DFT results

## hexagonal TiSn<sub>2</sub>C<sub>3</sub> (P6<sub>3</sub>mc, #186)
DFT-PBEsol results
calculated direct band gap: 1.654 eV

## AlBN2 (P-4m2), at 2.5 GPa
LDA (VWN) results
calculated direct band gap: 3.043 eV

## K2ThPbSeS3 (Pm)
r2SCANh+SOC results
calculated direct band gap: 2.862 eV

## tetragonal ScAl<sub>4</sub>P<sub>5</sub> (I-4, #82), at the lattice parameters of ScAl<sub>4</sub>As<sub>5</sub>
DFT-PBEsol results
calculated direct band gap: 1.925 eV

## trigonal RbMgSbBr<sub>6</sub> (P312, #149)
r2SCAN-L results
calculated direct band gap: 3.140 eV

## rhombohedral BaSiO<sub>3</sub> (R-3m, #166), +2.4% (11-20) biaxial strain
TASK results
calculated direct band gap: 5.399 eV

## trigonal Rb<sub>2</sub>AgRhH<sub>6</sub> (P-3m1, #164), (0001) biaxial strain, ε<sub>∥</sub> = -4.5%, ε<sub>⊥</sub> = 0
DFT-r2SCAN results
calculated direct band gap: 2.708 eV

## InVO4 (Cmcm), +1.6% uniaxial strain along [100]
DFT (LDA) results
calculated direct band gap: 3.016 eV

## SnSiO4 (Cmmm), -4.5% biaxial strain in the (001) plane, other dimensions held
QSGW results
calculated direct band gap: 7.114 eV

## trigonal SnGeSi<sub>4</sub> (P3m1, #156), at 2 GPa
PBE0 results
calculated direct band gap: 1.684 eV

## cubic Rb<sub>2</sub>HgTe (Fm-3m, #225), at the lattice parameters of K<sub>2</sub>HgTe
MS2 results
calculated direct band gap: 2.238 eV

## NaLuS2 (R-3m), +3% biaxial strain in the (0001) plane, other dimensions held
DD-RSH-CAM results
calculated direct band gap: 5.135 eV

## tetragonal BeCu<sub>2</sub>SiS<sub>4</sub> (I-42m, #121), +2% (100) biaxial strain
DFT-HSE06 results
calculated direct band gap: 2.804 eV

## MgCdTe2 (P-4m2)
GW (G0W0@r2SCAN) results
calculated direct band gap: 2.695 eV

## Ca3GeO5 (P-43m)
DFT-PBEsol results
calculated direct band gap: 2.660 eV

## trigonal Al<sub>3</sub>PSb<sub>2</sub> (P3m1, #156), at 1.5 GPa
DFT-HSE06 results
calculated direct band gap: 1.060 eV

## trigonal Ba<sub>2</sub>SrHf<sub>3</sub>O<sub>9</sub> (P-3m1, #164)
DFT-HSE06 results
calculated direct band gap: 5.446 eV

## K2CdBr2Cl2 (C2/m)
DFT-PBEsol results
calculated direct band gap: 3.507 eV

## AgCuAl2O4 (P-6m2), +1% biaxial strain in the (0001) plane
r2SCAN0 results
calculated direct band gap: 4.395 eV

## PbTl2Se2O8 (R-3m)
DFT (LDA) results
calculated direct band gap: 3.461 eV

## tetragonal ordered ZrSi<sub>0.5</sub>Ge<sub>0.5</sub>O<sub>4</sub> (I-4m2, #119), (110) biaxial strain, ε<sub>∥</sub> = +2%, ε<sub>⊥</sub> = 0
GW (G0W0@HSE06) results
calculated direct band gap: 7.300 eV

## tetragonal ordered Cd<sub>0.25</sub>Hg<sub>0.25</sub>Zn<sub>0.5</sub>S (P-42m, #111), strained +5.4% in shear between [110] and [001]
SOGGA results
calculated direct band gap: 0.891 eV

## trigonal Sc<sub>2</sub>InN<sub>3</sub> (P-3m1, #164), at 8 GPa
mBEEF results
calculated direct band gap: 2.593 eV

## monoclinic CsI<sub>2</sub> (C2/m, #12), +1% (100) biaxial strain
DD-r2SCANH results
calculated direct band gap: 3.297 eV

## tetragonal ordered AlAs<sub>0.5</sub>Sb<sub>0.5</sub> (P-4m2, #115), -1.2% (001) biaxial strain
DFT-HSE06 results
calculated direct band gap: 1.359 eV
energy relative to the unstrained structure: 2.280 meV per atom
average in-plane normal stress (+ tensile, − compressive): -1.285 GPa

## triclinic ordered BaSrTiTe<sub>3.5</sub>Se<sub>0.5</sub> (P1, #1)
DFT-PBEsol results
calculated direct band gap: 0.987 eV

## tetragonal ordered K<sub>0.5</sub>Na<sub>0.5</sub>MgAs (P4mm, #99)
DFT-PBEsol results
calculated direct band gap: 0.966 eV

## MgLa2GeO6 (C2/m)
DFT-HSE06 results
calculated direct band gap: 5.624 eV

## BeCd2Se3 (P3m1)
DFT (LDA) results
calculated direct band gap: 0.673 eV

## tetragonal ordered NaMgP<sub>0.5</sub>As<sub>0.5</sub> (P4mm, #99)
PBEsol+D3(BJ) results
calculated direct band gap: 1.293 eV

## orthorhombic Al<sub>3</sub>BP<sub>3</sub>As (Pmm2, #25), -1% (001) biaxial strain
ωB97X results
calculated direct band gap: 6.149 eV

## trigonal CsKNaSb (P-3m1, #164), uniaxial [11-20] strain of -4.5%, laterally clamped
DFT-r2SCAN results
calculated direct band gap: 0.851 eV